DFT results

When Ni2Se (P4/nmm, tetragonal) is calculated with r²SCAN, with independent particles, the imaginary refractive index k of the film at 365 nm is 2.55 and the film refractive index at 365 nm is 2.20.
When Ca2InN (Cmcm, orthorhombic) is calculated with r²SCAN+rVV10, with independent particles, the imaginary refractive index k of the film at 365 nm is 2.08 and the film refractive index at 365 nm is 1.99.
We ran r²SCAN+rVV10 with the gap of HSE06, with independent particles on CaV3O5 (Cmcm) and found that its imaginary refractive index k of the film at 365 nm is 0.50 and its film refractive index at 365 nm is 2.45.
When Pd4Au3 (R-3m, rhombohedral) is calculated with r²SCAN, with independent particles, the imaginary refractive index k of the film at 365 nm is 2.55 and the film refractive index at 365 nm is 1.49.
When LaPd4Sb2 (P42/mnm) is calculated with r²SCAN, with independent particles, the imaginary refractive index k of the film at 365 nm is 2.10 and the film refractive index at 365 nm is 2.11.
We ran r²SCAN+rVV10, with independent particles on Sc7Ge2Te2 (Imm2, orthorhombic) and found that its imaginary refractive index k of the film at 365 nm is 1.87 and its film refractive index at 365 nm is 2.39.
We ran r²SCAN with the gap of HSE06, with independent particles on SmMn2O5 (Pbam, orthorhombic) and found that its imaginary refractive index k of the film at 365 nm is 0.18 and its film refractive index at 365 nm is 2.66.
When Zr5Rh2In4 (Pbam, orthorhombic) is calculated with r²SCAN, with independent particles, the imaginary refractive index k of the film at 365 nm is 2.67 and the film refractive index at 365 nm is 2.54.
When Sr5Nb5O17 (Pnnm) is calculated with r²SCAN, with independent particles, the imaginary refractive index k of the film at 365 nm is 0.02 and the film refractive index at 365 nm is 2.37.
We ran r²SCAN, with independent particles on terbium (Tb) (P6_3/mmc, hexagonal) and found that its imaginary refractive index k of the film at 365 nm is 2.88 and its film refractive index at 365 nm is 1.75.
When MnFeSn4 (I422) is calculated with r²SCAN, with independent particles, the imaginary refractive index k of the film at 365 nm is 3.98 and the film refractive index at 365 nm is 2.53.
We ran r²SCAN, with independent particles on Y3GaN (Pm-3m, cubic) and found that its imaginary refractive index k of the film at 365 nm is 2.19 and its film refractive index at 365 nm is 1.85.
When Sc3GaO6 (Ia-3, cubic) is calculated with r²SCAN with the gap of HSE06, with independent particles, the imaginary refractive index k of the film at 365 nm is 0.00 and the film refractive index at 365 nm is 2.08.
We ran r²SCAN with the gap of HSE06, with independent particles on LaCrSe3 (Pnma) and found that its imaginary refractive index k of the film at 365 nm is 1.43 and its film refractive index at 365 nm is 3.27.
We ran r²SCAN+U with the gap of HSE06, with independent particles on Mn7(PO4)6 (P-1, triclinic) and found that its imaginary refractive index k of the film at 365 nm is 0.26 and its film refractive index at 365 nm is 1.88.
When Y6In2O (Fm-3m, cubic) is calculated with r²SCAN, with independent particles, the imaginary refractive index k of the film at 365 nm is 1.70 and the film refractive index at 365 nm is 2.01.
When Ti4N5 (I4/m, tetragonal) is calculated with r²SCAN, with independent particles, the imaginary refractive index k of the film at 365 nm is 1.76 and the film refractive index at 365 nm is 2.94.
We ran r²SCAN with the gap of HSE06, with independent particles on Li5TaO5 (C2/m, monoclinic) and found that its imaginary refractive index k of the film at 365 nm is 0.00 and its film refractive index at 365 nm is 1.92.
We ran r²SCAN, with independent particles on Sc3RuSi3 (Pnma, orthorhombic) and found that its imaginary refractive index k of the film at 365 nm is 2.33 and its film refractive index at 365 nm is 2.54.
When AlVO4 (P-1) is calculated with r²SCAN+U with the gap of HSE06, with independent particles, the imaginary refractive index k of the film at 365 nm is 0.00 and the film refractive index at 365 nm is 2.15.
We ran r²SCAN+rVV10 with the gap of HSE06, with independent particles on Ag3NbTe4 (P-43m) and found that its imaginary refractive index k of the film at 365 nm is 1.20 and its film refractive index at 365 nm is 2.53.
We ran r²SCAN+rVV10, with independent particles on Y3N2 (R-3m, rhombohedral) and found that its imaginary refractive index k of the film at 365 nm is 0.89 and its film refractive index at 365 nm is 2.30.
We ran r²SCAN, with independent particles on Ni12Pt3Al (P4/mmm, tetragonal) and found that its imaginary refractive index k of the film at 365 nm is 2.88 and its film refractive index at 365 nm is 1.46.
We ran r²SCAN+U with the gap of HSE06, with independent particles on Ag2CuFeO4 (P2/m, monoclinic) and found that its imaginary refractive index k of the film at 365 nm is 1.07 and its film refractive index at 365 nm is 2.62.
We ran r²SCAN, with independent particles on TaTe5 (Cmcm, orthorhombic) and found that its imaginary refractive index k of the film at 365 nm is 2.19 and its film refractive index at 365 nm is 2.44.
When Sr5Rh14B10 (Fmmm) is calculated with r²SCAN, with independent particles, the imaginary refractive index k of the film at 365 nm is 2.02 and the film refractive index at 365 nm is 2.49.
When TaMn2Pd9 (P4/mmm) is calculated with r²SCAN, with independent particles, the imaginary refractive index k of the film at 365 nm is 3.41 and the film refractive index at 365 nm is 2.40.
When alpha-Sr2VO4 (I4/mmm) is calculated with r²SCAN, with independent particles, the imaginary refractive index k of the film at 365 nm is 0.48 and the film refractive index at 365 nm is 2.52.
When BiScO4 (P2/c, monoclinic) is calculated with r²SCAN with the gap of HSE06, with independent particles, the imaginary refractive index k of the film at 365 nm is 0.42 and the film refractive index at 365 nm is 2.75.
We ran r²SCAN, with independent particles on Ta3O8 (Pmma, orthorhombic) and found that its imaginary refractive index k of the film at 365 nm is 0.03 and its film refractive index at 365 nm is 2.47.
We ran r²SCAN, with independent particles on Hf4NiAs (I422, tetragonal) and found that its imaginary refractive index k of the film at 365 nm is 2.35 and its film refractive index at 365 nm is 2.26.
When Zr5In3C (P6_3/mcm, hexagonal) is calculated with r²SCAN, with independent particles, the imaginary refractive index k of the film at 365 nm is 2.16 and the film refractive index at 365 nm is 2.28.